With LDA, we obtain for the (100) surface of Co2Cu5 (space group Immm) (4.9 Å film) a workfunction of 4.42 eV.

Calculations on a (100) slab of Mn5Fe2 (space group #15) (10.7 Å film) with PBEsol (remark: doubtful) yield a workfunction of 4.02 eV.

Calculations on the (001) surface of RhSb (space group Pnma) (9.5 Å film) with HSE06 (remark: doubtful) yield a workfunction of 4.79 eV.

Calculations on a (001) slab of MoNiP (space group #62) (10.4 Å film) with vdW-DF2 yield a workfunction of 4.43 eV.

With r2SCAN, we obtain for a (010) slab of UMoC2 (space group #62) (7.9 Å film) a workfunction of 3.34 eV.

With OFR2, we obtain for a (001) slab of FeAs4 (space group #12) (9.3 Å film) a workfunction of 4.84 eV.

Calculations on the (101) surface of RhPdBi4 (space group P4/mmm) (3.9 Å film) with r2SCAN+SOC yield a workfunction of 4.22 eV.

With r2SCAN, we obtain for a (11-20) slab of Pd2Te3 (space group #166) (6.0 Å film) a workfunction of 4.84 eV.

With PBEsol, we obtain for the (110) surface of LaYAl2 (space group P4/mmm) (15.5 Å film) a workfunction of 3.04 eV.

Calculations on a neutral Se-site vacancy (site 1 of 3) in a sheet of V2Se3 (30-atom cell) with PBEsol yield a workfunction of 5.04 eV.

With HSE12s, we obtain for a (001) slab of V4W5 (space group #12) (6.5 Å film) a workfunction of 3.50 eV.

Calculations on a (11-20) slab of Cr3N (space group #182) (9.2 Å film) with PBEsol yield a workfunction of 3.75 eV.

With r2SCAN, we obtain for a (100) thin film of Hf5C4N (about 11 Å thick ({310} on the underlying cubic axes), with O for the outermost C) a workfunction of 2.09 eV.

Calculations on a (100) slab of Ta5W (space group #65) (13.8 Å film) with vdW-DF yield a workfunction of 4.27 eV.

With r2SCAN, we obtain for a (010) slab of TiRu6Si5 (space group #65) (12.4 Å film) a workfunction of 4.92 eV.

With r2SCAN, we obtain for a (11-20) slab of BaIr (space group #194) (7.9 Å film) a workfunction of 2.61 eV.

Calculations on a (10-10) slab of Mn2Ga2Si (space group #164) (10.4 Å film) with HSEsol yield a workfunction of 4.36 eV.

Calculations on a (110) slab of TaIrSi (space group #62) (4.9 Å film) with r2SCAN yield a workfunction of 4.62 eV.

With LDA, we obtain for a (001) thin film of Pb2RuBiO6 (about 8 Å thick (on the ordered crystal's own axes)) (remark: not the ground state) a workfunction of 4.39 eV.

Calculations on a (10-10) thin film of VNi3 (about 8 Å thick) with r2SCAN yield a workfunction of 4.82 eV.

With PBEsol, we obtain for a (100) slab of Ti3Sn2N5 (space group #12) (10.0 Å film) a workfunction of 3.81 eV.

With LDA, we obtain for a (100) slab of ZrIrCu (space group #63) (8.4 Å film) a workfunction of 4.26 eV.

Calculations on a (010) film of FeCo5 (about 10 Å thick, with Pt for the outermost Co) with HSE06 yield a workfunction of 5.07 eV.

Calculations on a (100) slab of AuAg8 (space group #139) (17.2 Å film) with HSE06 yield a workfunction of 4.06 eV.

Calculations on the (100) surface of BaFeRhAs2 (space group I-4m2) (4.0 Å film) with r2SCAN yield a workfunction of 4.36 eV.

With HSE06, we obtain for the (010) surface of ZrPtGe (space group Pnma) (5.9 Å film) a workfunction of 4.40 eV.

With r2SCAN+D3(BJ), we obtain for a (110) slab of Rh8Al (space group #139) (11.3 Å film) a workfunction of 4.93 eV.

Calculations on a (110) slab of MnFe2PdNi2 (space group #99) (7.4 Å film) with HSE06 yield a workfunction of 4.32 eV.

Calculations on a (100) slab of SrPdZnSn2 (space group #129) (9.1 Å film) with HSE06 yield a workfunction of 3.96 eV.

Calculations on a (001) slab of Ni8Al (space group #139) (7.0 Å film) with HISS (remark: doubtful: the run may have ended in a false, metastable or unconverged electronic or spin state) yield a workfunction of 4.08 eV.

Calculations on a (100) slab of Mn5ZnGa2 (space group #139) (7.5 Å film) with r2SCAN (remark: doubtful) yield a workfunction of 4.04 eV.

With HSE06, we obtain for a (110) slab of Hf4VC5 (space group #139) (9.1 Å film) a workfunction of 3.77 eV.